Calculated properties

Crystal  Space group  Method  ρλ figure of merit along the worst transport axis [×10⁻¹⁶ Ω m²]
tetragonal rhodium silver silicide (Rh$_2$AgSi)  P4/mmm  r2SCAN  16.3
monoclinic titanium copper germanide (Ti$_2$CuGe$_2$)  C2/m  r2SCAN  21.8
Mg6ZnIn5  P2/m  r2SCAN  11.5
YCu2GaAl  Imm2  r2SCAN  11.3